| Crystal | Space group | Case | Functional | Remark | Result |
|---|---|---|---|---|---|
| isolated system of one neutral technetium atom and one neutral tin atom | - | lowest electronic state found, relative to the separated-atom limit | scalar-relativistic MP2 | not checked against measurements | interaction energy (1 Å apart) 238.6 eV; interaction energy (1.1 Å apart) 156.7 eV; interaction energy (1.2 Å apart) 103.4 eV; interaction energy (1.3 Å apart) 68.11 eV; interaction energy (1.5 Å apart) 29.75 eV; interaction energy (1.6 Å apart) 18.96 eV |
| α-cristobalite SiO2(101) with 4.9 single silanols per nm² | - | reaction O-Sn(NMe2)3* + H2O → O-Sn(NMe2)2(OH)* + HNMe2 (co-reactant's ligand exchange; following O-H* + Sn(NMe2)4 → O-Sn(NMe2)3* + HNMe2; the grafted Sn is bonded to one O of the surface), 1.63 nm² cell | ωB97M-V//r2SCAN+rVV10 | not checked against measurements | adsorption energy before reaction (negative if bound) -0.72 eV; reaction energy (from the separated reactants to the separated products) -0.04 eV; reaction energy (from the separated reactants to the separated products, at the best site found) -0.29 eV; reaction energy (from the separated reactants to the adsorbed products, before desorption) -0.72 eV; desorption energy of the gaseous product 0.68 eV |
| a shorted capacitor of polar (Pca21) ZrO2 (001) between Re(0001) electrodes | - | 8 cation planes thick, hcp Re strained to fit the film, abrupt single-domain model, polarization counted from cubic fluorite, at the interface that the polarization points toward | r2SCAN+rVV10 | not checked against measurements; the electrode is strained by up to 6.0% | areal density of contacts from the film's O to the electrode's Re 7.5 per nm²; shortest length of contacts from the film's O to the electrode's Re 2.14 Å; mean length of contacts from the film's O to the electrode's Re 2.15 Å; areal density of contacts from the film's Zr to the electrode's Re 30.0 per nm²; shortest length of contacts from the film's Zr to the electrode's Re 2.87 Å; mean length of contacts from the film's Zr to the electrode's Re 3.22 Å |
| V_O near the Si2N2O/Si(001) interface | - | a-Si2N2O, 2.3 Å from interface 2, 2-Si-bonded site, EF at Si VBM, chemical potential from the O2 molecule | HISS | one site in one model; includes a wider rearrangement of the stack; not checked against measurements | formation energy (charge +2) 6.46 eV; formation energy (charge +1) 6.54 eV |
| amorphous mixed oxide of indium, gallium and zinc in the atomic proportions 1:2:1 | - | H that isn't a hydroxyl's at interstitial H (charge 0; with a neutral H atom or a hole on O) | r2SCAN | a learned potential made the glass; such forms are almost never the stable ones; some sites aren't minima in HSE06; some sites ionize in HSE06 | isotropic ¹H hyperfine coupling (mean over 9 sites) 1025 MHz; isotropic ¹H hyperfine coupling (lowest of 9 sites) 770 MHz; isotropic ¹H hyperfine coupling (highest of 9 sites) 1257 MHz; scatter (1σ) of the isotropic ¹H hyperfine coupling (over 9 sites) 142 MHz |
| a-InGaZnO4 at a low density of 5.24 g/cm³ | - | O atom (neighbours In at 2.12 Å (which has 4 O), In at 2.15 Å (5 O), Zn at 2.15 Å (4 O); 2.22 Å from the defect) at an O vacancy (charge +2; the missing O was bonded to 1 In, 1 Ga and 1 Zn; nearest metals In at 1.8 Å, Zn at 2.1 Å, Ga at 2.5 Å, Zn at 2.8 Å and Zn at 3.1 Å) | r2SCAN | not checked against measurements; a learned potential made the glass; includes a lasting rearrangement of the glass; without the cell's charged background, about 0.2 eV higher per unit of positive charge; with the core hole its sign may differ | initial-state O 1s binding-energy shift (relative to its element's mean in the defect-free film) 0.68 eV; initial-state O 1s binding-energy shift (relative to the same atom without the defect) 0.91 eV |
| SiF4 on the (321) surface of molybdenum precovered with 16.2 silicon atoms per nm² | - | 1.11 nm² of surface per periodic cell | rev-vdW-DF2 | this method missed its lab check on clean surfaces | adsorption energy (negative if bound) -0.24 eV; change in adsorption energy from the clean surface (positive if weaker) 0.03 eV |
| platinum dialuminide (PtAl2) | Fm-3m | Cl bound to the Pt vacancy, Pt vacancy creation plus Cl insertion beside 8 Al, chemical potentials set by Cl2 gas and pure platinum | PBEsol on rescaled r2SCAN geometries | not checked against measurements | solution energy (without zero-point energy) 1.91 eV; solution energy (with zero-point energy from r2SCAN) 1.91 eV |
| α-Al2O3 (surface orientation (0001), no adsorbates) | - | ordered monolayer of the carboxylic acid C11H5F17O2 (R-COOH → RCOO* + H*, R = 1H,1H,2H,2H-perfluorodecyl, H* on a surface anion), 1-molecule cell, 2.56 molecules/nm² | rev-vdW-DF2 | not checked against measurements | reaction energy per molecule (from the uncoated surface and the gas, negative if favourable) -2.89 eV; reaction energy per area (from the uncoated surface and the gas, negative if favourable) -7.4 eV/nm² |
| hydroxylated m-HfO2(001) (7.6 bridging OH nm⁻²) | - | etch step *Hf + *OH + HF(g) → *Hf-F + H2O(g) (HF turning OH into H2O), simulation cell with a 1.06 nm² cross-section parallel to the surface | RPBE//r2SCAN+rVV10 | not checked against measurements; a better way to the gas may need less; the barrier may be largely the molecule's release from another site | overall barrier (largest rise from any state to a later one, desorption included) 0.31 eV |
| Re7B3 | P63mc | r2SCAN structure | r2SCAN+SOC | - | product ρλ of resistivity and mean free path (constant mean free path, along a) 17.5 ×10⁻¹⁶ Ω m²; product ρλ of resistivity and mean free path (constant mean free path, along c) 15.7 ×10⁻¹⁶ Ω m²; product ρλ of resistivity and mean free path (constant mean free path, from the conductivity's mean over directions) 16.9 ×10⁻¹⁶ Ω m² |
| gaseous Rh(SiH3) | - | name: (silyl)rhodium | B2GP-PLYP-D3(BJ)//ωB97X-D3(BJ) | the singlet is spin-contaminated, so the true gap may differ much | electronic energy of the singlet relative to the triplet 0.27 eV |
| Pb2ZrTiO6 | R3m | Cl on O's site, on the 9b site with 1 Ti + 1 Zr neighbours at a mean 2.05 Å | DD-RSH-CAM | this charge state isn't settled | distance from the Cl atom to its nearest neighbour, Ti (charge +1) 2.35 Å; displacement of the Cl atom from the lattice site (charge +1) 0.22 Å; distance from the Cl atom to its nearest neighbour, Ti (charge 0) 2.32 Å; displacement of the Cl atom from the lattice site (charge 0) 0.26 Å |
| amorphous mixed oxide of indium, gallium and zinc in the atomic proportions 3:1:1 | - | O atom (of a hydroxyl; neighbours In at 2.13 Å (which has 6 O), In at 2.35 Å (6 O), In at 2.63 Å (6 O); H at 0.991 Å; 0.99 Å from the defect) at an O vacancy holding two H (charge +2; as one H on metal and a hydroxyl; the missing O was bonded to 3 In; nearest metals In at 1.8 Å, In at 2.5 Å, In at 2.7 Å, Zn at 3.3 Å and In at 3.5 Å) | r2SCAN | not checked against measurements; a learned potential made the glass; without the cell's charged background, about 0.2 eV higher per unit of positive charge; with the core hole its sign may differ | initial-state O 1s binding-energy shift (relative to its element's mean in the defect-free film) -0.04 eV; initial-state O 1s binding-energy shift (relative to the same atom without the defect) 0.70 eV |
| amorphous mixed oxide of indium, gallium and zinc in the atomic proportions 5:1:6 | - | O atom (bonded to 2 In and 1 Zn; 3.10 Å from the defect) at an O vacancy (charge 0; the missing O was bonded to 1 In, 1 Ga and 2 Zn; nearest metals Ga at 1.7 Å, In at 1.8 Å, Zn at 1.9 Å, Zn at 2.8 Å and Zn at 2.9 Å) | HSE06 on r2SCAN geometries | such values missed their lab check; a learned potential made the glass | quadrupole coupling C_Q of ¹⁷O 5.02 MHz |
| monoclinic ZrO2 | P21/c | interstitial H, charge +1, atom: O with 1 H at 0.98 Å, 3 Zr at 2.21 to 2.30 Å and 1 O at 2.61 Å, 1.0 Å from the defect | PBEsol ΔSCF on r2SCAN geometries | such values missed their lab check; r2SCAN's shift here is over 25% off that measured for like bonds | core-level O 1s binding-energy shift (relative to the same site in the perfect crystal) 2.23 eV; core-level O 1s binding-energy shift (relative to the mean over O's sites in the perfect crystal) 2.00 eV |
| amorphous In-Ga oxide (In:Ga = 1:1) | - | In atom (neighbours O at 2.04, 2.07, 2.11, 2.15 and 2.31 Å; nearest metal Ga at 3.03 Å; 5.08 Å from the defect) at an O vacancy (charge +1; the missing O was bonded to 2 In and 1 Ga; nearest metals In at 2.0 Å, In at 3.0 Å, Ga at 3.1 Å, Ga at 3.2 Å and Ga at 3.3 Å) | HSE06 on r2SCAN geometries | a learned potential made the glass; this form is never the stable one in HSE06 | net s spin on the atom (in its PAW sphere) 0.004 electrons; net p spin on the atom (in its PAW sphere) 0.002 electrons; net d spin on the atom (in its PAW sphere) 0.001 electrons |
| clean W(110) | - | reaction AlMe2(OiPr) → AlC4H10O* + CH3* (AlMe2(OiPr) = isopropoxodimethylaluminium) at a full inhibitor layer of bis(dimethylamino)dimethylsilane (bound by SiMe2(NMe2)2 → SiC4H12N* + C2H6N*; 1.3 per nm²), 1.48 nm² supercell, gas pressure 10 Pa | transition-state theory on rev-vdW-DF2//r2SCAN+rVV10 | not checked against measurements; from a constrained structure, not a true saddle; the product can fall back, so it assumes a further step that takes 1 s; the top may be a constrained point on the way into the layer; with estimated vibrations | log10 of the net rate per site in s⁻¹, ignoring competing reactions (150 °C) -6.6; log10 of the net rate per site in s⁻¹, ignoring competing reactions (250 °C) -7.8; log10 of the net rate per site in s⁻¹, ignoring competing reactions (350 °C) -9.1 |
| Al-terminated Al3Ti(110) surface with one Al atom at 5.4 Å depth replaced by B | - | - | BEEF-vdW on rescaled rev-vdW-DF2 geometries | the same calculation in rev-vdW-DF2 missed its lab check on pure metals | substitution energy (B taken from gaseous BH3 minus 3/2 H2, Al returned to solid Al) 1.14 eV |
| ClF3 adsorbed on amorphous Si3N4 with 4.3 NH2 and 4.3 NH per nm² | - | coverage 0.86 per nm², reacted: split into FCl (unbound) and 2 × F (on Si), 2 Cl-F bonds opened | r2SCAN+rVV10 | not checked against measurements; one small patch, and a learned potential made the glass; the surface is metastable, as it has a lower form; other products may be lower | reactive adsorption energy from the gas (negative if exothermic) -4.44 eV |
| SiH3(NiPr2) adsorbed on hydroxylated wurtzite ZnO(10-10), with 3.0 terminal OH, 3.0 bridging OH and 3.0 H2O per nm² | - | coverage 0.75 per nm², reacted: SiC6H18N (with H from the surface, on O), 1 Si-H bond opened and 1 N-H bond formed | RPBE-D3//r2SCAN+rVV10 | not checked against measurements; other products may be lower | reactive adsorption energy from the gas (negative if exothermic) -0.91 eV |
| reaction of SiH2Cl2 with N2H4 to form SiH2ClNHNH2 and HCl in the gas phase | - | - | CCSD(T)//ωB97X-D3(BJ) | the same calculation in ωB97M-V missed its lab check on activation energies | activation enthalpy at 298 K (from separated reactants, singlet path) 28.6 kJ/mol |
| gaseous ScCl3(OH2) | - | name: aquatrichloroscandium | B2GP-PLYP-D3(BJ)//ωB97X-D3(BJ) | not checked against measurements | vertical ionization energy 11.14 eV; adiabatic ionization energy 10.19 eV; vertical electron affinity 0.48 eV; adiabatic electron affinity 0.87 eV; anion vertical detachment energy 1.67 eV |
| 5-atom Ru cluster on the Co(0001) surface | - | most stable horizontal arrangement | RPBE | - | shortest Ru-Ru distance within the cluster 2.38 Å; shortest distance to a surface Co atom 2.37 Å; net Bader charge on the cluster -0.50 e; net Hirshfeld spin moment on the cluster 3.0 μB; adhesion energy against the free cluster frozen in this shape (positive if bound) 11.16 eV |